Task: estimate the r²SCAN result for Pr2Zn5Pb in Cmcm.
Answer: states at the Fermi level 0.41 per eV per atom